Within r2SCAN+rVV10 with HSE06 band edges, the ZrS3(001)/Bi2Te3(0001) heterojunction is found to have a VBM of the film relative to the substrate of -1.37 eV and a CBM of the film relative to the substrate of 0.336 eV.
the Ca3SiO(110)/Ag2SiS3(10-1) heterojunction was studied in r2SCAN+rVV10 with HSE06 band edges, where its VBM of the film relative to the substrate equals 2.90 eV and its CBM of the film relative to the substrate equals 0.950 eV.
Within r2SCAN+rVV10 with HSE06 band edges, the Na2O(111)/TiO2(110) (P42/mnm) heterojunction is found to have a VBM of the film relative to the substrate of 2.11 eV and a CBM of the film relative to the substrate of 2.32 eV.
Within r2SCAN+rVV10 with HSE06 band edges, the Mg2Ge(111)/ZnGeN2(010) heterojunction is found to have a VBM of the film relative to the substrate of 2.17 eV and a CBM of the film relative to the substrate of -0.673 eV.
Within r2SCAN+rVV10, InP(111)B with a BaS3(100) overlayer is found to have a work of separation W_sep of 1.38 J/m^2, a shortest interatomic distance across the interface of 2.12 Å and an interface dipole of 0.879 eV.
Within r2SCAN+rVV10 with HSE06 band edges, Fm-3m TiC(100) on I4/mmm Ba3In2O6(001) (remark: this method failed a lab check: a barrier's change between two metals on one substrate) is found to have an electron barrier height of -0.394 eV and a hole barrier height of 2.51 eV.
Fm-3m Au(110) on P-4m2 AlGaAs2(112) [zincblende (110)], fit 2 was studied in r2SCAN+rVV10 with HSE06 band edges (remark: this method failed a lab check: a barrier's change between two metals on one substrate), where its electron barrier height equals 1.02 eV and its hole barrier height equals 0.727 eV.
Within r2SCAN+rVV10, TiNiSn(110) with a XeF2(101) overlayer is found to have a work of separation W_sep of 4.00 J/m^2, a shortest interatomic distance across the interface of 1.89 Å and an interface dipole of 2.87 eV.